{"formula": "amorphous In-Ga-Zn-O (In:Ga:Zn = 10:1:1)", "case": "O atom (bonded to 3 In; 1.93 Å from the defect) at an O vacancy holding two H (charge +2; as one H on metal and a hydroxyl; the missing O was bonded to 3 In and 1 Ga; nearest metals Ga at 1.8 Å, In at 2.2 Å, In at 2.5 Å, In at 2.8 Å and In at 3.6 Å)", "xc": "r2SCAN", "remark": "such values missed their lab check; a learned potential made the glass; includes a lasting rearrangement of the glass; the sign means little, as η is near 1", "C_Q(¹⁷O) [MHz]": -4.45, "asymmetry parameter η of the electric field gradient tensor": 0.94}
{"formula": "amorphous In-Ga-Zn oxide (In:Ga:Zn = 2:3:1)", "case": "O atom (bonded to 1 In, 3 Ga and 1 Zn at 1.95 to 2.34 Å), defect-free, quenched sample 3", "xc": "r2SCAN with semicore states", "remark": "such values missed their lab check; a learned potential made the glass", "C_Q(¹⁷O) [MHz]": 2.30}
{"formula": "a-InGaO (In:Ga = 1:2)", "case": "O atom (bonded to 3 Ga; 3.21 Å from the defect) at an O vacancy holding two H (charge +2; as one H on metal and a hydroxyl; the missing O was bonded to 2 In and 1 Ga; nearest metals Ga at 1.9 Å, In at 2.7 Å, Ga at 3.0 Å, Ga at 3.2 Å and In at 3.4 Å)", "xc": "LAK on r2SCAN geometries", "remark": "such values missed their lab check; a learned potential made the glass", "C_Q(¹⁷O) [MHz]": 5.97}
{"formula": "amorphous In-Ga-Zn oxide (In:Ga:Zn = 3:1:1)", "case": "O atom (bonded to 3 In at 2.08 to 2.18 Å), defect-free, quenched sample 7", "xc": "LAK on r2SCAN geometries", "remark": "such values missed their lab check; a learned potential made the glass", "C_Q(¹⁷O) [MHz]": 4.43}
{"formula": "InGaZnO4 in the amorphous state", "case": "O atom (bonded to 1 In, 1 Ga and 1 Zn; 2.58 Å from the defect) at an O vacancy holding one H (charge -1; as H on metal; the missing O was bonded to 3 In and 1 Zn; nearest metals In at 2.1 Å, In at 2.1 Å, In at 2.4 Å, Zn at 2.4 Å and Zn at 3.0 Å)", "xc": "HSE06 on r2SCAN geometries", "remark": "such values missed their lab check; a learned potential made the glass; it may ionize in a larger cell; metals trap two of the electrons, and in HSE06 such forms are almost never as stable as charge +1", "C_Q(¹⁷O) [MHz]": 4.71}
{"formula": "amorphous In-Ga-Zn-O (In:Ga:Zn = 1:4:1)", "case": "O atom (bonded to 3 Ga; to 2 Ga and 1 Zn without the defect; 2.73 Å from the defect) at interstitial H (charge -1; as H on metal; nearest metals Ga at 1.8 Å, In at 1.9 Å, Ga at 2.2 Å, Ga at 3.2 Å and Ga at 3.3 Å)", "xc": "LAK on r2SCAN geometries", "remark": "such values missed their lab check; a learned potential made the glass; usually not the lowest form at this charge; includes a lasting rearrangement of the glass", "C_Q(¹⁷O) [MHz]": 4.94}
{"formula": "amorphous In-Ga-Zn-O (In:Ga:Zn = 3:2:1)", "case": "O atom (bonded to 2 In and 2 Zn at 1.93 to 2.22 Å), sample 4, generated by quenching, no defect introduced", "xc": "LAK on r2SCAN geometries", "remark": "such values missed their lab check; a learned potential made the glass", "C_Q(¹⁷O) [MHz]": 2.40}
{"formula": "amorphous Ga-Zn oxide (Ga:Zn = 5:1)", "case": "O atom (bonded to 3 Ga; 3.19 Å from the defect) at an O vacancy (charge 0; the missing O was bonded to 2 Ga and 1 Zn; nearest metals Ga at 1.6 Å, Ga at 1.7 Å, Zn at 2.6 Å, Ga at 3.0 Å and Ga at 3.3 Å)", "xc": "r2SCAN", "remark": "such values missed their lab check; a learned potential made the glass", "C_Q(¹⁷O) [MHz]": 5.59, "asymmetry parameter η of the electric field gradient tensor": 0.43}
{"formula": "a-InZnO (In:Zn = 2:1)", "case": "O atom (bonded to 4 Zn; 3.12 Å from the defect) at an O vacancy (charge 0; the missing O was bonded to 3 In and 1 Zn; nearest metals In at 1.7 Å, In at 2.2 Å, Zn at 2.3 Å, In at 2.7 Å and Zn at 3.4 Å)", "xc": "r2SCAN", "remark": "such values missed their lab check; a learned potential made the glass; it may ionize in a larger cell", "C_Q(¹⁷O) [MHz]": 1.91, "asymmetry parameter η of the electric field gradient tensor": 0.36}
{"formula": "a-InGaO (In:Ga = 1:1)", "case": "O atom (bonded to 2 In and 1 Ga; 2.71 Å from the defect) at an O vacancy with one H 3.4 Å away (charge -1; as H on metal; the missing O was bonded to 3 In and 1 Ga; the metals nearest to the vacant site are In at 1.5 Å, In at 2.0 Å, Ga at 2.2 Å, In at 3.3 Å and Ga at 3.6 Å)", "xc": "r2SCAN", "remark": "such values missed their lab check; a learned potential made the glass; metals trap two of the electrons, and in HSE06 such forms are almost never as stable as charge +1", "C_Q(¹⁷O) [MHz]": 3.94, "asymmetry parameter η of the electric field gradient tensor": 0.62}
{"formula": "a-GaZnO (Ga:Zn = 2:1)", "case": "O atom (bonded to 2 Ga and 2 Zn at 1.88 to 2.37 Å), sample 5, generated by quenching, no defect introduced", "xc": "LAK on r2SCAN geometries", "remark": "such values missed their lab check; a learned potential made the glass", "C_Q(¹⁷O) [MHz]": 5.57}
{"formula": "amorphous Ga-Zn oxide (Ga:Zn = 1:1)", "case": "O atom (neighbours Ga at 1.83 Å (which has 4 O), Ga at 1.87 Å (4 O), Zn at 1.93 Å (3 O); 2.88 Å from the defect) at an O vacancy holding two H (charge 0; as two H on metals; the missing O was bonded to 2 Ga and 1 Zn; nearest metals Ga at 1.8 Å, Ga at 2.1 Å, Zn at 2.1 Å, Ga at 3.5 Å and Zn at 3.7 Å)", "xc": "LAK on r2SCAN geometries", "remark": "such values missed their lab check; a learned potential made the glass", "C_Q(¹⁷O) [MHz]": 4.93, "asymmetry parameter η of the electric field gradient tensor": 0.14}